{"formula": "Sn6SiO8", "sg": "F-43m", "xc": "r2SCAN meta-GGA", "position of the hole polaron level relative to the valence band edge [eV]": 0.55, "stabilisation energy of the self-trapped hole relative to the delocalised hole [eV]": 0.112}